formula & space group & system & theory & remark & result \\
\hline
Ca3Mg5Pd2 & #127 & - & r²SCAN & - & magnetization M 0.0 Bohr magnetons per atom \\
SrAu2 & #74 & - & r²SCAN & - & density 10.79 g/cc; ΔE vs. competing phases -57 meV per atom; cohesive energy 3.67 eV atom⁻¹; electronic density of states at the Fermi level N(EF) 0.28 per eV per atom \\
CuAlP4 & P41 & - & r²SCAN & without LO-TO splitting & top zone-centre optical mode 483 cm-1 \\
CeOsPN & #129 & - & r²SCAN & - & density 9.80 g/cc; ΔE vs. competing phases 297 meV per atom; cohesive energy 5.95 eV atom⁻¹; electronic density of states at the Fermi level N(EF) 0.88 per eV per atom \\
scheelite-type KReO4 & - & gap: HSE06, wavelength: 589, thickness: 500 & r²SCAN with independent particles and HSE06's gap, where absorption reaches 1 per μm & - & photon energy at which the absorption coefficient reaches 1 μm⁻¹ 5.84 eV \\
NaSrAs & #189 & - & GW (G0W0 from r²SCAN) & - & computed electronic band gap 2.0 eV \\
2H-BaNiO3 & - & - & HSE & - & computed electronic band gap 3.3 eV \\
Cs2AlBS4 & #2 & - & r²SCAN+rVV10 & - & volume 28 A^3/atom \\
Ba2ZrTiO6 & #99 & - & HSE & - & formation energy from the elements -3.3 eV atom⁻¹ \\
Li2MgGeS4 & #111 & - & HSE & - & computed electronic band gap 4.3 eV \\
KNaBiSbSe4 & #5 & - & r²SCAN+rVV10 & - & magnetization M 0.0 Bohr magnetons per atom \\
Pt2InAl & I4/mcm & - & GGA-PBE & - & volume 17 A^3/atom \\